Simulation summary

Crystal, System, Theory, Remark, Result
amorphous indium-gallium oxide (1:1 In:Ga), "In atom (bonded to 5 O; to 6 O without the defect; 2.21 Å from the defect) at an O vacancy (charge 0; the missing O was bonded to 3 In and 1 Ga; nearest metals Ga at 1.8 Å, In at 1.8 Å, In at 2.2 Å, In at 2.5 Å and Ga at 3.3 Å)", DFT-r2SCAN, "such values missed their lab check, which had only other elements; a learned potential made the glass", quadrupole coupling constant C_Q of ¹¹⁵In -220 MHz; electric field gradient asymmetry parameter 0.33
amorphous In-Ga oxide (In:Ga = 2:1), "In atom (bonded to 5 O at 2.08 to 2.29 Å), defect-free, quenched sample 1", r2SCAN with semicore states, "such values missed their lab check, which had only other elements; a learned potential made the glass", quadrupole coupling constant C_Q of ¹¹⁵In -222 MHz
amorphous In-Ga-Zn oxide (In:Ga:Zn = 2:2:1), "In atom (with a share of the trapped electrons; neighbours O at 2.15, 2.17 and 2.36 Å; nearest metal Ga at 2.69 Å; 3.96 Å from the defect) at interstitial H (charge -1; as a hydroxyl; nearest metals Zn at 2.5 Å, Ga at 2.5 Å, In at 2.7 Å, Ga at 2.8 Å and Ga at 2.8 Å)", LAK on r2SCAN geometries, "such values missed their lab check, which had only other elements; a learned potential made the glass; metals trap two of the electrons, and in HSE06 such forms are almost never as stable as charge +1; the sign means little, as η is near 1", quadrupole coupling constant C_Q of ¹¹⁵In 370 MHz; electric field gradient asymmetry parameter 0.94
low-density amorphous structure of InGaZnO4 at 5.24 grams per cubic centimetre, "In atom (bonded to 5 O at 2.00 to 2.33 Å), quenched sample no. 5, free of defects", LAK on r2SCAN geometries, "such values missed their lab check, which had only other elements; a learned potential made the glass", quadrupole coupling constant C_Q of ¹¹⁵In -323 MHz
amorphous In-Ga-Zn oxide (In:Ga:Zn = 10:1:1), "In atom (bonded to 6 O; to 5 O without the defect; 3.04 Å from the defect) at an O vacancy holding one H (charge -1; as H on metal; the missing O was bonded to 4 In; nearest metals In at 1.7 Å, In at 1.9 Å, In at 2.2 Å, In at 3.1 Å and In at 3.7 Å)", HSE06 on r2SCAN geometries, "such values missed their lab check, which had only other elements; a learned potential made the glass; it may ionize in a larger cell; metals trap two of the electrons, and in HSE06 such forms are almost never as stable as charge +1", quadrupole coupling constant C_Q of ¹¹⁵In -288 MHz
amorphous In-Ga-Zn oxide (In:Ga:Zn = 1:2:1), "In atom (bonded to 5 O at 2.05 to 2.28 Å), defect-free, quenched sample 4", DFT-r2SCAN, "such values missed their lab check, which had only other elements; a learned potential made the glass", quadrupole coupling constant C_Q of ¹¹⁵In -233 MHz; electric field gradient asymmetry parameter 0.59
amorphous InGaZnO_x (In/Ga/Zn molar ratio 4/2/3), "In atom (bonded to 6 O; 2.50 Å from the defect) at interstitial H (charge -1; as a hydroxyl; nearest metals In at 2.4 Å, In at 2.5 Å, Ga at 2.9 Å, Ga at 2.9 Å and In at 3.1 Å)", HSE06 on r2SCAN geometries, "such values missed their lab check, which had only other elements; a learned potential made the glass; it may ionize in a larger cell; metals trap two of the electrons, and in HSE06 such forms are almost never as stable as charge +1; includes a lasting rearrangement of the glass", quadrupole coupling constant C_Q of ¹¹⁵In 190 MHz
amorphous InGaZnO_x (In/Ga/Zn molar ratio 4/1/1), "In atom (bonded to 6 O; to 5 O without the defect; 2.34 Å from the defect) at interstitial H (charge -1; as a hydroxyl; nearest metals In at 2.3 Å, Zn at 2.4 Å, In at 2.5 Å, Zn at 2.5 Å and In at 2.7 Å)", DFT-r2SCAN, "such values missed their lab check, which had only other elements; a learned potential made the glass; it may ionize in a larger cell; metals trap two of the electrons, and in HSE06 such forms are almost never as stable as charge +1; the sign means little, as η is near 1", quadrupole coupling constant C_Q of ¹¹⁵In -245 MHz; electric field gradient asymmetry parameter 0.98
amorphous InGaZnO_x (In/Ga/Zn molar ratio 3/1/1), "In atom (with a share of the trapped electrons; neighbours O at 2.17, 2.19, 2.22 and 2.28 Å; nearest metal In at 2.80 Å; 1.95 Å from the defect) at an O vacancy (charge 0; the missing O was bonded to 3 In; nearest metals In at 1.7 Å, In at 2.0 Å, In at 2.6 Å, Zn at 3.3 Å and In at 3.6 Å)", HSE06 on r2SCAN geometries, "such values missed their lab check, which had only other elements; a learned potential made the glass; the sign means little, as η is near 1", quadrupole coupling constant C_Q of ¹¹⁵In -135 MHz; electric field gradient asymmetry parameter 0.94
amorphous In-Ga-Zn oxide (In:Ga:Zn = 1:3:2), "In atom (bonded to 6 O; 3.90 Å from the defect) at an O vacancy holding one H (charge -1; as H on metal; the missing O was bonded to 1 In, 1 Ga and 2 Zn; nearest metals Ga at 1.5 Å, Zn at 1.9 Å, Zn at 2.6 Å, In at 2.7 Å and Ga at 3.6 Å)", HSE06 on r2SCAN geometries, "such values missed their lab check, which had only other elements; a learned potential made the glass; it may ionize in a larger cell; metals trap two of the electrons, and in HSE06 such forms are almost never as stable as charge +1", quadrupole coupling constant C_Q of ¹¹⁵In 265 MHz
amorphous InGaZnO_x (In/Ga/Zn molar ratio 5/1/3), "In atom (bonded to 5 O at 2.13 to 2.19 Å), quenched sample no. 1, free of defects", HSE06 on r2SCAN geometries, "such values missed their lab check, which had only other elements; a learned potential made the glass; the sign means little, as η is near 1", quadrupole coupling constant C_Q of ¹¹⁵In 165 MHz
amorphous InGaZnO_x (In/Ga/Zn molar ratio 3/1/2), "In atom (with a share of the trapped electrons; neighbours O at 2.15, 2.16, 2.23, 2.27 and 2.30 Å; nearest metal In at 2.96 Å; 4.3 Å from the defect) at interstitial H (charge -1; as a hydroxyl; nearest metals In at 2.7 Å, In at 2.8 Å, In at 2.8 Å, Ga at 2.9 Å and Zn at 3.3 Å)", HSE06 on r2SCAN geometries, "such values missed their lab check, which had only other elements; a learned potential made the glass; it may ionize in a larger cell; metals trap two of the electrons, and in HSE06 such forms are almost never as stable as charge +1", quadrupole coupling constant C_Q of ¹¹⁵In 185 MHz; electric field gradient asymmetry parameter 0.23
amorphous In-Ga oxide (In:Ga = 1:2), "In atom (bonded to 6 O; 2.66 Å from the defect) at interstitial H (charge -1; as a hydroxyl; nearest metals In at 2.6 Å, In at 2.7 Å, Ga at 2.9 Å, Ga at 3.0 Å and Ga at 3.2 Å)", DFT-r2SCAN, "such values missed their lab check, which had only other elements; a learned potential made the glass; metals trap two of the electrons, and in HSE06 such forms are almost never as stable as charge +1; includes a lasting rearrangement of the glass", quadrupole coupling constant C_Q of ¹¹⁵In 149 MHz; electric field gradient asymmetry parameter 0.66
amorphous In-Ga-Zn oxide (In:Ga:Zn = 2:1:3), "In atom (bonded to 5 O; 2.61 Å from the defect) at an O vacancy holding two H (charge +2; as one H on metal and a hydroxyl; the missing O was bonded to 1 In and 3 Zn; nearest metals Zn at 1.7 Å, Zn at 2.2 Å, Zn at 2.2 Å, In at 2.5 Å and Zn at 3.0 Å)", HSE06 on r2SCAN geometries, "such values missed their lab check, which had only other elements; a learned potential made the glass", quadrupole coupling constant C_Q of ¹¹⁵In -232 MHz
amorphous InGaZnO_x (In/Ga/Zn molar ratio 1/1/2), "In atom (bonded to 6 O; 3.88 Å from the defect) at interstitial H (charge -1; as H on metal; nearest metals Ga at 1.6 Å, Zn at 2.1 Å, Ga at 2.6 Å, Zn at 2.7 Å and Ga at 3.1 Å)", HSE06 on r2SCAN geometries, "such values missed their lab check, which had only other elements; a learned potential made the glass; usually not the lowest form at this charge", quadrupole coupling constant C_Q of ¹¹⁵In 275 MHz
In2O3 (amorphous), "In atom (bonded to 6 O at 2.14 to 2.41 Å), quenched sample no. 4, free of defects", LAK on r2SCAN geometries, "such values missed their lab check, which had only other elements; a learned potential made the glass", quadrupole coupling constant C_Q of ¹¹⁵In -155 MHz
amorphous InGaZnO_x (In/Ga/Zn molar ratio 2/1/1), "In atom (bonded to 5 O at 2.06 to 2.43 Å), quenched sample no. 3, free of defects", HSE06 on r2SCAN geometries, "such values missed their lab check, which had only other elements; a learned potential made the glass", quadrupole coupling constant C_Q of ¹¹⁵In 242 MHz
amorphous In-Zn oxide (In:Zn = 5:1), "In atom (bonded to 6 O at 2.15 to 2.25 Å), defect-free, quenched sample 1", DFT-r2SCAN, "such values missed their lab check, which had only other elements; a learned potential made the glass; the sign means little, as η is near 1", quadrupole coupling constant C_Q of ¹¹⁵In 89 MHz; electric field gradient asymmetry parameter 0.91
amorphous InGaZnO_x (In/Ga/Zn molar ratio 5/1/6), "In atom (bonded to 5 O; 3.93 Å from the defect) at an O vacancy holding two H (charge 0; as two H on metals; the missing O was bonded to 3 In; nearest metals In at 2.0 Å, In at 2.4 Å, In at 2.5 Å, In at 2.6 Å and In at 3.1 Å)", DFT-r2SCAN, "such values missed their lab check, which had only other elements; a learned potential made the glass; includes a lasting rearrangement of the glass", quadrupole coupling constant C_Q of ¹¹⁵In -83 MHz; electric field gradient asymmetry parameter 0.79
amorphous indium-zinc oxide (1:1 In:Zn), "In atom (bonded to 5 O; to 6 O without the defect; 2.56 Å from the defect) at an O vacancy holding one H (charge +1; as H on metal; the missing O was bonded to 3 In and 1 Zn; nearest metals Zn at 1.9 Å, In at 2.2 Å, In at 2.6 Å, In at 2.7 Å and Zn at 2.7 Å)", DFT-r2SCAN, "such values missed their lab check, which had only other elements; a learned potential made the glass; the sign means little, as η is near 1", quadrupole coupling constant C_Q of ¹¹⁵In -157 MHz; electric field gradient asymmetry parameter 0.96
amorphous indium-gallium oxide (3:1 In:Ga), "In atom (bonded to 6 O at 2.11 to 2.54 Å), quenched sample no. 4, free of defects", DFT-r2SCAN, "such values missed their lab check, which had only other elements; a learned potential made the glass", quadrupole coupling constant C_Q of ¹¹⁵In -229 MHz; electric field gradient asymmetry parameter 0.73